DFT results

alpha-hafnium nitride bromide, N_Br^{0}, 24-atom simulation cell, with respect to the elemental phases by SevenNet-l3i5 (machine-learned potential) (remark: doubtful: it includes the strain energy of another functional's geometry) → defect formation energy 4.48 eV
InGaAl2O6 (R3), neutral Ga interstitial, 40-atom cell, from the pure elements by PBE → defect formation energy 6.85 eV
SeS2 (C2), neutral Li interstitial, 24-atom cell, Se-rich by r2SCAN+D3(BJ) (remark: doubtful: it includes the strain energy of another functional's geometry) → defect formation energy -0.86 eV
TaMoSe3Te (P3m1, No. 156), O_i^{0}, 24-atom simulation cell, with respect to the elemental phases by r2SCAN+rVV10 (remark: doubtful: it includes the strain energy of another functional's geometry) → defect formation energy -1.68 eV
ordered Sc0.5In0.5N (Amm2, No. 38), Sc_In^{0} (site 2 of 3), 24-atom simulation cell, with respect to the elemental phases by MACE-MPA-0+D3(BJ) (machine-learned potential) → defect formation energy -4.65 eV
ordered Cd0.2Hg0.4Zn0.4Te (Imm2, No. 44), V_Zn^{0} (site 1 of 2), 30-atom simulation cell, with respect to the elemental phases by PBEsol → defect formation energy 2.08 eV
Cd7S5Se2 (R3m), neutral Cd vacancy (site 4 of 7), 42-atom cell, from the pure elements by PBE → defect formation energy 4.01 eV
zinc-blende cadmium sulphide, Cd_i^{0}, 32-atom supercell, Cd-rich conditions by PBE+D3(BJ) (remark: doubtful: it includes the strain energy of another functional's geometry) → defect formation energy 2.22 eV